DFT results

formula; space group; case; functional; strain-induced change in total energy [meV per atom]; average of the two in-plane principal stresses (tension taken as positive) [GPa]
V2H; I41/amd; ε_biax = -2% in the (100) plane; PET-MAD-S 1.6 (machine-learned potential); 8.410; -7.228